We ran RPBE on Ni substituting for Al at the Σ3 (112)[1-10] symmetric tilt grain boundary in CsCl-type NiAl (one antisite atom per 0.80 nm²) (remark: not checked against measurements) and found that its E_seg,min (from a substitutional site in bulk NiAl, negative if bound) is -0.40 eV.